DFT results

Task: estimate the r²SCAN+rVV10 with HSE06 band edges result for an InF3(10-14) (R-3c)/Cs2TeBr6(100) (Fm-3m) junction.
Answer: hole barrier from InF3 into Cs2TeBr6 -3.81 eV and electron barrier from Cs2TeBr6 into InF3 0.19 eV

Q: What does r²SCAN+rVV10 with HSE06 band edges give for a SrBr2(110) (P4/n)/RbSmSe2(0001) (R-3m) junction (remark: 4f levels left out)?
A: The hole barrier from SrBr2 into RbSmSe2 is -2.06 eV and the electron barrier from RbSmSe2 into SrBr2 is 0.94 eV.

Q: What does r²SCAN+rVV10 with HSE06 band edges give for a Ta3I7(110) (Cmce)/Sr2PdO3(001) (Immm) junction?
A: The hole barrier from Ta3I7 into Sr2PdO3 is 0.05 eV and the electron barrier from Sr2PdO3 into Ta3I7 is -0.74 eV.

Q: What does r²SCAN+rVV10 with HSE06 band edges give for an InGaP2(100) (P-4m2) [zincblende (110)]/TiS3(001) (P2_1/m) junction?
A: The hole barrier from InGaP2 into TiS3 is 0.58 eV and the electron barrier from TiS3 into InGaP2 is 1.27 eV.